(101)-oriented MoPt3Cu2 surface (P4/mmm), t_film = 10.7 Å by PBEsol → surface energy per unit area 2.41 J/m^2